First-principles data

Compound  Case  Method  Remark  Result
low-density a-InGaZnO$_4$ model with ρ = 4.75 g·cm⁻³  In atom (bonded to 5 O at 2.05 to 2.24 Å) (the lower in coupling of 2 such), undefected host, quenched structure no. 3  r²SCAN with semicore states  such values missed their lab check, which had only other elements; a learned potential made the glass  quadrupole coupling C_Q of ¹¹⁵In -229 MHz
amorphous In-Ga-Zn-O (In:Ga:Zn = 3:1:2)  In atom (bonded to 5 O at 2.02 to 2.25 Å), undefected host, quenched structure no. 4  HSE06 on r²SCAN geometries  such values missed their lab check, which had only other elements; a learned potential made the glass  quadrupole coupling C_Q of ¹¹⁵In -221 MHz
amorphous oxide of In and Zn in the atomic ratio 1:2  In atom (bonded to 6 O; 3.80 Å from the defect) at an O vacancy (charge +2; the missing O was bonded to 4 In; nearest metals In at 2.1 Å, In at 2.2 Å, In at 2.4 Å, In at 2.8 Å and Zn at 3.0 Å)  LAK on r²SCAN geometries  such values missed their lab check, which had only other elements; a learned potential made the glass; includes a lasting rearrangement of the glass  quadrupole coupling C_Q of ¹¹⁵In 232 MHz
amorphous In-Ga-Zn-O (In:Ga:Zn = 4:1:1)  In atom (neighbours O at 2.11, 2.13, 2.15, 2.22 and 2.27 Å; H at 1.82 Å; nearest metal Zn at 3.17 Å; 1.82 Å from the defect) at interstitial H (charge -1; as H on metal; nearest metals In at 1.8 Å, In at 2.1 Å, Zn at 2.2 Å, Zn at 2.8 Å and Ga at 3.0 Å)  r2SCAN  such values missed their lab check, which had only other elements; a learned potential made the glass; the structure isn't a minimum in HSE06; usually not the lowest form at this charge  quadrupole coupling C_Q of ¹¹⁵In 215 MHz; field-gradient asymmetry η 0.44